rocksalt HgTe; r2SCAN; average DOS within approximately ±0.4 eV of the Fermi level 0.526 states/eV per atom
Ti2Co2SiGe [Pmc21], superlattice period 4 + 4; HSE06; average DOS within approximately ±0.4 eV of the Fermi level 0.465 states/eV per atom
orthorhombic NiGe [Pnma]; LAK; average DOS within approximately ±0.4 eV of the Fermi level 0.325 states/eV per atom
VCr2 [I4/mmm]; LDA; average DOS within approximately ±0.4 eV of the Fermi level 0.626 states/eV per atom
MnCrB4 [P6/mmm], superlattice period 2 + 2; HISS; average DOS within approximately ±0.4 eV of the Fermi level 0.135 states/eV per atom; near-E_F spin polarization 21.20 %; highest spin magnetic moment among all atomic sites 3.217 Bohr magnetons
Ti6AgAu [Pm-3], superlattice period 1 + 1; PBEsol; average DOS within approximately ±0.4 eV of the Fermi level 1.162 states/eV per atom
ZrScCu4Ag6 [Pmm2], superlattice period 1 + 1; MS-PBEl; average DOS within approximately ±0.4 eV of the Fermi level 0.495 states/eV per atom
SrAgIn2Sn [I4mm]; WC; average DOS within approximately ±0.4 eV of the Fermi level 0.265 states/eV per atom
Zr2PtCo3Si2Ge2 [Pm], superlattice period 2 + 2; LDA; average DOS within approximately ±0.4 eV of the Fermi level 0.549 states/eV per atom
MnCoPt2 [P4/mmm]; r2SCAN (remark: not the ground state); average DOS within approximately ±0.4 eV of the Fermi level 0.570 states/eV per atom; near-E_F spin polarization -17.73 %; highest spin magnetic moment among all atomic sites 4.047 Bohr magnetons
Rh2AlIn [Fm-3m], superlattice period 1 + 1; r2SCAN+rVV10; average DOS within approximately ±0.4 eV of the Fermi level 0.432 states/eV per atom
Pt2Co [I4/mmm]; TASK; average DOS within approximately ±0.4 eV of the Fermi level 0.767 states/eV per atom; near-E_F spin polarization -59.75 %; highest spin magnetic moment among all atomic sites 2.290 Bohr magnetons
B2 NiMn [Pm-3m]; LDA; average DOS within approximately ±0.4 eV of the Fermi level 0.737 states/eV per atom; near-E_F spin polarization -45.15 %; highest spin magnetic moment among all atomic sites 3.610 Bohr magnetons
Cr6SnGe [P-3m1], 2 + 2 superlattice; optB86b-vdW; average DOS within approximately ±0.4 eV of the Fermi level 1.214 states/eV per atom
Sn6TeSe [Pmmm], 1 + 1 superlattice; rMS-RPBEl (remark: doubtful); average DOS within approximately ±0.4 eV of the Fermi level 0.457 states/eV per atom
MgAuB4 [P6/mmm], 2 + 2 superlattice; r2SCAN; average DOS within approximately ±0.4 eV of the Fermi level 0.247 states/eV per atom
Co2NiCuAl4 [Pmm2]; PBEsol; average DOS within approximately ±0.4 eV of the Fermi level 0.429 states/eV per atom
NiAs-type ScTe [P63/mmc]; PBEsol; average DOS within approximately ±0.4 eV of the Fermi level 0.784 states/eV per atom
Hf2Sc4CuAu [Pmmm], superlattice period 2 + 2; r2SCAN; average DOS within approximately ±0.4 eV of the Fermi level 1.066 states/eV per atom
Ag2SnAsSe2S2 [P1], superlattice period 2 + 2; MS1 (remark: doubtful: the cells may differ in a second way, such as a distortion that only some of them made, so their differences needn't come from the stated change); average DOS within approximately ±0.4 eV of the Fermi level 0.335 states/eV per atom
Ru3Co2Ni [P3m1]; MS0; average DOS within approximately ±0.4 eV of the Fermi level 0.774 states/eV per atom; near-E_F spin polarization -23.01 %; highest spin magnetic moment among all atomic sites 2.001 Bohr magnetons
ZrCrV4C2 [Amm2], superlattice period 1 + 1; r2SCAN; average DOS within approximately ±0.4 eV of the Fermi level 0.674 states/eV per atom
Mg4PdPtCu6 [R-3m], superlattice period 1 + 1; MN12-SX; average DOS within approximately ±0.4 eV of the Fermi level 0.218 states/eV per atom
MgAu3 [Pmmn]; r2SCAN; average DOS within approximately ±0.4 eV of the Fermi level 0.279 states/eV per atom